Simulation summary

Ti<sub>3</sub>Se<sub>2</sub> (titanium selenide) (I4/mmm) was studied in r²SCAN+rVV10, where its reflectance (450 nm) equals 38 %, its reflectance (550 nm) equals 38 %, its reflectance (633 nm) equals 43 % and its reflectance (650 nm) equals 42 %. Cs<sub>4</sub>Hg<sub>3</sub>Cl<sub>10</sub> (cesium mercury chloride) (I4/mmm) was studied in r²SCAN+rVV10, where its electron density of states mass equals 0.44 m_e, its effective density of conduction states at 300 K equals 7.2e+18 per cm³, its distance to the next conduction band equals 1.01 eV, its hole mass equals 0.73 m_e, its hole density of states mass equals 1.1 m_e and its effective density of valence states at 300 K equals 3e+19 per cm³. Sc4IrAg3 (P4/mmm) was studied in DFT-r2SCAN, where its volume equals 19.0 Å³ per atom. Within DFT-r2SCAN, wurtzite AlP (P63mc) is found to have an electron mass (in the ab plane) of 0.24 m_e and an electron mass (along c) of 1.0 m_e. La<sub>3</sub>RhSn<sub>3</sub>Ge<sub>2</sub> (lanthanum rhodium tin germanide) (P-62m) was studied in DFT-r2SCAN, where its unscreened plasma energy of free electrons equals 3.04 eV, its least unscreened plasma energy over polarisations equals 2.43 eV, its lowest plasmon equals 13.48 eV, its sunlight absorbed by an opaque piece equals 45 %, its daylight through a 10 nm film equals 23 % and its width of hyperbolic range equals 0.00 eV. C<sub>12</sub>H<sub>10</sub>Cl<sub>2</sub>NNaO<sub>5</sub> (P-1) was studied in r²SCAN+rVV10, where its bulk over shear modulus equals 2.54, its longitudinal sound speed equals 4.04 km/s, its transverse sound speed equals 2.05 km/s, its mean sound speed equals 2.30 km/s, its Debye temperature equals 314 K and its minimum lattice thermal conductivity equals 0.95 W/(m K). Within DFT-r2SCAN, Sc5ZrRu4 (P4/mmm) is found to have a site moments (Zr) of 0.41 μB. Within r²SCAN+rVV10, CdNpI<sub>6</sub> (cadmium neptunium iodide) (P-31m) is found to have a volume of 41.3 Å³ per atom.